With PBEsol on r²SCAN geometries, we obtain for dissolved Os in cubic titanium nitride in Fm-3m, no. 225 (chemical-potential range limited by precipitation of the pure elements or by vacancies forming spontaneously, without other compounds as competing phases) (remark: the same calculation in r2SCAN missed its lab check) an equilibrium activation energy for diffusion by the Ti vacancy mechanism, relative to its most stable site (Ti-rich limit) of 5.97 eV, a Ti-rich equilibrium activation enthalpy of diffusion via V_N, with its most stable site as the zero of energy of 4.53 eV, a N-rich equilibrium activation enthalpy of diffusion via V_Ti, with its most stable site as the zero of energy of 3.43 eV and an equilibrium activation energy for diffusion by the N vacancy mechanism, relative to its most stable site (N-rich limit) of 12.15 eV.

With PBEsol on r²SCAN geometries, we obtain for dissolved Pd in orthorhombic titanium monosilicide in Pnma, no. 62 (chemical-potential range limited by precipitation of the pure elements or by vacancies forming spontaneously, without other compounds as competing phases) (remark: the same calculation in r2SCAN missed its lab check) an equilibrium activation energy for diffusion by the Ti vacancy mechanism, relative to its most stable site (Ti-rich limit) of 8.55 eV and a Si-rich equilibrium activation enthalpy of diffusion via V_Ti, with its most stable site as the zero of energy of 4.58 eV.

Calculations on dissolved Nb in tetragonal dititanium nitride in P42/mnm, no. 136 (chemical-potential range limited by precipitation of the pure elements or by vacancies forming spontaneously, without other compounds as competing phases) with DFT-r2SCAN (remark: this method missed its lab check) yield an equilibrium activation energy for diffusion by the Ti vacancy mechanism, relative to its most stable site (Ti-rich limit) of 6.56 eV and a N-rich equilibrium activation enthalpy of diffusion via V_Ti, with its most stable site as the zero of energy of 4.36 eV.

Calculations on dissolved Sc in TiSi2 in Cmcm (rich limits set by the pure elements or spontaneous vacancies, ignoring other compounds) with optB86b-vdW on r²SCAN geometries (remark: the same calculation in r2SCAN missed its lab check; this route is in doubt) yield an equilibrium activation energy for diffusion by the Ti vacancy mechanism, relative to its most stable site (Ti-rich limit) of 8.09 eV and a Si-rich equilibrium activation enthalpy of diffusion via V_Ti, with its most stable site as the zero of energy of 6.02 eV.